a-In–Ga–Zn–O with cation ratio In:Ga:Zn = 1:2:1, O atom (bonded to 1 Ga and 3 Zn; 3.26 Å from the defect) at an O vacancy (charge 0; the missing O was bonded to 2 Ga and 2 Zn; nearest metals Ga at 1.3 Å, Zn at 1.8 Å, Zn at 2.0 Å, Ga at 2.4 Å and Ga at 3.2 Å) / r²SCAN (remark: not checked against measurements; a learned potential made the glass; includes a lasting rearrangement of the glass; with the core hole its sign may differ) / initial-state ΔBE(O 1s) vs. the O mean in the defect-free film 0.37 eV / O 1s binding energy shift in the initial-state approximation, relative to the same atom without the defect -0.08 eV
gas-phase protolysis Al(CH3CH(CH3)O)(CH3)2 + PH3 → Al(CH3)2(PH2) + CH3CH(CH3)OH / ωB97M-V//ωB97X-D3(BJ) (remark: this method missed its lab check on activation energies; the saddle lies below the separated products) / singlet TS enthalpy relative to isolated reactants (T = 298 K) 71.6 kJ mol⁻¹
an O vacancy near the interface of amorphous ZrO2 on amorphous Al2O3, 5.2 Å into the amorphous Al2O3 from interface 1, total charge 0, reaction: the O vacancy + H2 → 2 H on its cations / r²SCAN (remark: one path at one site in one model; only H's modes are counted; not checked against measurements) / zero-point vibrational energy (ZPVE) correction to the forward barrier height, with H -0.063 eV / zero-point correction to the forward migration or reaction barrier for ²H -0.045 eV / zero-point contribution to the barrier of the back reaction with hydrogen -0.068 eV / zero-point energy correction to the reverse barrier for deuterium -0.048 eV / ZPE(final state) − ZPE(initial state), H isotope 0.005 eV / reaction-energy shift from zero-point motion for ²H 0.003 eV
Mo at the coincidence interface of Ir(111) with N-terminated TiN(111), one solute atom per 1.02 nm², matched at 16:13 surface cells, rotated by 13.9°, TiN strained by 0.8% and 0.8% / r²SCAN (remark: not checked against measurements; an idealized interface, with no sites tried inside the TiN) / surface segregation energy E_seg^surf relative to substitution in bulk Ir, solute on the Ir fracture surface (negative if bound) -0.82 eV
gaseous Cu(OAc)2, name: bis(acetato)copper / G0W0@ωB97X-D3(BJ)//ωB97X-D3(BJ) (remark: not checked against measurements) / binding energy of the occupied level numbered 31 from the HOMO, degenerate sets counted once 30.2 eV / binding energy of the occupied level numbered 32 from the HOMO, degenerate sets counted once 33.5 eV
ZnSe (F-43m) at a substitutional As doping level of 6.9×10²⁰ cm⁻³ (Se-site dopant fraction x = 3.12%), periodic dopants in the neutral charge state, lattice vectors of the r2SCAN-relaxed undoped host, spin-orbit effects omitted / LAK on r2SCAN geometries (remark: the same calculation in HSE06 missed its lab check) / computed host band gap change from the same number of free holes alone (jellium countercharge, no dopant atoms) 0.013 eV / increase in the absorption threshold energy on adding the same number of holes to the undoped host in jellium 0.282 eV / optical effective mass of the undoped host with the same number of holes in a jellium background 0.721 m₀ / unscreened plasma energy Ep of the host crystal with the same hole density compensated by jellium instead of dopant ions 1.15 eV
amorphous In-Ga-Zn oxide (In:Ga:Zn = 3:2:1), Zn atom (bonded to 4 O; to 5 O without the defect; 3.47 Å from the defect) at an O vacancy holding one H (charge -1; as H on metal; the missing O was bonded to 1 In and 2 Ga; nearest metals Ga at 1.8 Å, In at 2.4 Å, Ga at 2.8 Å, In at 3.4 Å and Ga at 3.5 Å) / r²SCAN (remark: not checked against measurements; a learned potential made the glass; it may ionize in a larger cell; metals trap two of the electrons, and in HSE06 such forms are almost never as stable as charge +1; without the cell's charged background, about 0.2 eV higher per unit of positive charge; with the core hole its sign may differ) / initial-state ΔBE(Zn 1s) vs. the Zn mean in the defect-free film 0.26 eV / Zn 1s binding energy shift in the initial-state approximation, relative to the same atom without the defect 0.07 eV
Si–N bond scission by N(CH3)4⁺/OH⁻ in water for the Si(NH2)2(OH)-NH2 cluster model of silicon nitride, associative reaction path, 1 M etchant as a preformed complex, 3 added explicit waters / LC-ωPBE-D3(BJ)/SMD//B3LYP-D4 (remark: this method missed its lab check; the change with temperature is unreliable; ωB97M-V's Si-N barriers are far below those from measured etch rates) / log₁₀(k_TST/s⁻¹) per bond (80 °C, [preassociated etchant] = 1 M) 1.0
otherwise H-passivated Si(110) surface, reaction GeCl4(g) → GeCl3* + Cl* (dissociative adsorption) at two top atoms that face each other across a trough (bare Si and bare Si), 1.25 nm² supercell / r2SCAN+rVV10 / d(Ge–Si) at the TS (bond formed) 4.09 Å / d(Cl–Si) at the TS (bond formed) 2.73 Å / d(Ge–Cl) at the TS (bond cleaved) 2.24 Å / lower bound on the imaginary vibrational wavenumber of the transition state 80 cm^-1
vapor-phase oxidative addition (OA) step Rh(CH2CHCH2)(CO)2 + CH3OH → RhH(CH2CHCH2)(CH3O)(CO)2 / r2SCAN-D4//ωB97X-D3(BJ) (remark: the same calculation in ωB97M-V missed its lab check on activation energies) / singlet TS enthalpy relative to isolated reactants (T = 298 K) 133.4 kJ mol⁻¹
densified amorphous SiO2, reaction Si-O + H2 → Si-H + H-O of one molecule with one Si-O bond, at one 1.62 Å bond picked as typical, with the attacked Si bonded to 4 O, and the leaving O to 2 Si at an angle of 137° to the bond / transition-state theory on r2SCAN+rVV10 (remark: not checked against measurements; the glass is a bond-switching model; no tunnelling or back reaction) / decadic logarithm of the kinetic prefactor in s⁻¹ with the zero-point vibrational term at 25 °C 12.2 / log10 of the rate constant in s⁻¹ from the pre-reaction complex at 400 °C -5.5 / log10 of the reaction rate per bond in s⁻¹ at 400 °C, in equilibrium with the gas at 1 bar -14.5 / decadic logarithm of the kinetic prefactor in s⁻¹ with the zero-point vibrational term at 400 °C 12.0 / log10 of the rate constant in s⁻¹ from the pre-reaction complex at 900 °C 1.8 / log10 of the reaction rate per bond in s⁻¹ at 900 °C, in equilibrium with the gas at 1 bar -5.5
InN (indium mononitride) (space group P63mc), wurtzite-type, sheared along [-12-10] on (10-10) with the remaining stresses relaxed to zero / r²SCAN / length of the most stretched In–N bond at 17.5% shear strain 2.183 Å / length of the most stretched In–N bond at 21% shear strain 2.188 Å / length of the most stretched In–N bond at 24.5% shear strain 2.193 Å / length of the most stretched In–N bond at 26.2% shear strain 2.196 Å / length of the most stretched In–N bond at 28% shear strain 2.198 Å
RhAl (rhodium aluminide) (space group Pm-3m), vacancy-mediated migration of silicon, from substitutional Si on the Rh sublattice plus an Rh vacancy, the most stable pair having Si on an Al site / r²SCAN (remark: not checked against measurements; the host rearranges differently round the pair and the lone vacancy) / vacancy–solute binding energy, positive for attraction 0.22 eV
α-aluminium oxide, copper interstitial defect (Cu_i), q = +2, spin S = 1/2 / r2SCAN + T-matrix (remark: not checked against measurements; the defect's scattering is probably a little low; a charged defect's resonance can depend on the cell's size; leaves out scattering by the defect's spin or reorientation) / lowest-lying phonon scattering resonance frequency, phase-shift derived, sharp or broad 3.2 THz
the gas-phase dissociative electron attachment e⁻ + Mn(OH)(acac) → Mn(acac)⁻ + OH, acac: acetylacetonato / PBE0-D3(BJ)//ωB97X-D3(BJ) (remark: not checked against measurements) / thermodynamic threshold (T = 0 K) 3.91 eV
reaction HCl* → Cl* + H* on Si-terminated IrSi(011) (axes b < a < c) precovered with 8.9 Cl per nm², supercell area of 1.57 nm² / rev-vdW-DF2 (remark: this method missed its lab check on clean surfaces' barriers; any barrier to entering the layer is left out) / TS energy vs. gas-phase reactant -0.02 eV
the aqueous cleavage of the Y-O bond of Y(OH)2(H2O)-OY(OH)2(H2O) (a cluster model of Y2O3) by HF2⁻, 3 further explicit waters, etchant at 1 mol/L, a path on which the metal first binds the new group / r2SCAN-D4/SMD//B3LYP-D4 (remark: this method missed its lab check; the change with temperature is unreliable; the metal has fewer neighbors than in many solids, so may react far more easily than its film; the metal may hold too few waters; ωB97M-V's barriers on metals are below measured ones; forms with a further bridge, which can be much lower, were left out) / log10 of the Eyring rate constant per bond (s⁻¹) at 80 °C and 1 M etchant 8.1
Si–O bond cleavage in Si(OSiH3)(OH)F-OSiH3 (SiO2 cluster model) by HO2⁻ in aqueous solution with the anion's O–O bond left intact, with 3 extra explicit water molecules and 1 M etchant, via an associative route / PBE0-D3(BJ)/SMD//B3LYP-D4 (remark: this method missed its lab check; the change with temperature is unreliable) / log10 of the Eyring rate constant per bond (s⁻¹) at 80 °C and 1 M etchant 2.7
gaseous Sn(Me-amd)2, name: bis(N,N'-dimethylacetamidinato)tin / ωB97M-V//ωB97X-D3(BJ) (remark: not checked against measurements) / first vertical ionization energy 7.22 eV / AIE 6.63 eV
polar orthorhombic (Pca21) Hf0.5Zr0.5O2 with Sr on 6.25% of the cation sites and compensating vacancies on 3.12% of the O sites, (111)-oriented film at -2% epitaxial strain, biaxial, one Hf15Zr15Sr2O62 special quasirandom structure, uniform switching through the Pbcm phase, oxygen ions passing through the cation planes / r²SCAN (remark: the same calculation in r2SCAN+rVV10 missed its lab check; real films switch at far lower fields) / Ec,int from the path's maximum slope, forward direction 16.1 MV/cm / intrinsic Ec from the steepest slope of the path (backward) 18.4 MV/cm
monoclinic zirconium oxide (space group P21/c), niobium–chlorine complex (Nb_Zr–Cl_O), charge 0, spin 1, on the O site with 3 Zr at a mean 2.09 Å, about C1 symmetry, nucleus: Cl with 1 Nb at 2.36 Å, 2 Zr at 2.44 to 2.62 Å and 3 O at 2.65 to 2.71 Å, part of the defect, 2.36 Å from the atom with the most spin / HSE / ³⁵Cl nuclear quadrupole coupling constant e²qQ/h 10.6 MHz / ηQ 0.89 / spin density integrated over the atom's Voronoi cell 0.053 electrons / l = 0 projected spin population in the atom's PAW sphere -0.001 electrons / p-orbital spin population in the atom's PAW sphere -0.006 electrons / d contribution to the site's PAW-sphere spin magnetisation 0.016 electrons
gas-phase protolysis Pt(CH3)3Cp + CH3C(O)OH → Pt(CH3C(O)O)(CH3)2Cp + CH4 / ωB97X-D3(BJ) / activation entropy at 298 K and 1 bar relative to the separated reactants on the singlet surface -188.6 J/(mol K) / ΔZPVE from the separated reactants to the singlet TS -9.6 kJ mol⁻¹
the reaction Al(CH3CH(CH2)CH3)3Cl* → Al(CH3CH(CH2)CH3)3* + Cl* on Al-terminated Ni2Al3(10-11) / harmonic transition-state theory on RPBE//rev-vdW-DF2 (remark: no saddle was found on the path) / log10 k_fwd (s⁻¹) at 200 °C 12.6 / log10 k_fwd (s⁻¹) at 300 °C 12.8 / log10 k_fwd (s⁻¹) at 400 °C 12.9 / base-10 logarithm of the per-site reverse rate constant in s⁻¹ at 300 °C and unit coverages 13.1
single Ti atom on a free-standing 1H-MoS2 sheet one layer thick, with one S vacancy on its upper face, stretched 4% biaxially / HSE06+rVV10 on r2SCAN+rVV10 geometries (remark: not checked against measurements) / crossing barrier from the upper face to the lower face, with the landed adatom as initial state 2.47 eV / bottom-to-top penetration barrier (Eb) from the as-landed adsorbed state 1.28 eV